Computed values

According to DFT-r2SCAN, Sn6Si5C (Cm) has a lattice constant a of 15.37 Å, a lattice constant b of 4.088 Å and a lattice constant c of 9.937 Å.
At the HISS level, a (100) slab of SrLa4Pt4 (about 10 Å thick, orientation given in the ordered crystal's axes, with yttrium in place of the outermost lanthanum) shows a density of states within about 0.2 eV of the Fermi level of 0.556 states/eV per atom.
According to DFT-r2SCAN, LuSbO4 (P4/nbm, No. 125) (remark: doubtful: the cell is unstable against strain in DFT) has an elastic constant C11 of 260.2 GPa, an elastic constant C12 of 83.40 GPa, an elastic constant C13 of 112.4 GPa, an elastic constant C33 of 364.2 GPa and an elastic constant C44 of -148.6 GPa.
According to DFT-PBEsol, the (100) BaCo2Ga5 surface (Immm, No. 71) (10.1 Å thick) has a surface energy of 1.21 J/m².
According to AM05, a selenium atom occupying an arsenic lattice site (site 3 of 6) in GaAl3B2As6 (P3m1, No. 156) (substitution level 1/24) has a calculated widest gap near the Fermi level of 0.228 eV and a calculated gap between filled and empty levels of 0.000 eV.
According to DFT-PBEsol, CaPd4Sn2 (I4/mcm, No. 140) has a formation energy of -0.69 eV per atom.
According to DFT-PBEsol, Pt4SeS3O16 (Imm2, No. 44) (remark: doubtful: the cell isn't fully relaxed) has a calculated band gap of 0.04 eV.
According to DFT-PBEsol, Cd3Y3Au2Ag (P-62m, No. 189) has a calculated band gap of 0.00 eV.
At the vdW-DF3-opt1 level, the (001) ScZrCoSi2 surface (C2/m, No. 12) (8.2 Å thick) (remark: doubtful: it includes the strain energy of another functional's geometry) shows a surface energy of 2.28 J/m².
At the DFT-PBEsol level, PbCu2O3 (Cmmm) (remark: doubtful: it relaxed to a cell whose proportions differ from the given one's by over 8%) shows a volume of 13.5 Å³ per atom.
According to PET-OMat-S (machine-learned potential), the neutral calcium vacancy (site 1 of 2) in Ca2GeS4 (P21, No. 4) (28-atom host supercell, chemical potentials taken from the elemental phases) has a formation energy of 5.35 eV.
According to BLYP, the (100) surface of TiMnSb (P4/nmm) (6.1 Å film) (remark: doubtful) has a calculated band gap of 0.00 eV.
According to DFT-r2SCAN, Sc3N2 (R-3m, No. 166) has a lattice constant a of 3.216 Å and a lattice constant c of 24.02 Å.
At the DFT-r2SCAN level, SrLaTi2O6 (Pmn21, No. 31) shows a density of states within about 0.4 eV of the Fermi level of 0.295 states/eV per atom.
At the r²SCAN+rVV10 level, Co3PtNi3 (P63/m, No. 176) shows a density of states within about 0.4 eV of the Fermi level of 0.909 states/eV per atom, a spin polarisation near the Fermi level of -67.93 % and a largest spin moment on one atom of 2.031 μB.
According to DFT-r2SCAN, the (100) Rb2VCl4Br2 surface (I4/mmm, No. 139) (10.6 Å thick) has a net magnetic moment of 0.11 μB per atom.